DFT results

With BEEF-vdW, we obtain for the (11-20) face of Zr<sub>4</sub>GeC<sub>2</sub>As in No. 187 (film thickness 8.4 Å) an E<sub>vac</sub> − E<sub>F</sub> of 3.76 eV. Calculations on the (10-10) face of Al<sub>3</sub>PdTa<sub>2</sub> in No. 194 (film thickness 13.4 Å) with PBEsol yield an E<sub>vac</sub> − E<sub>F</sub> of 4.21 eV.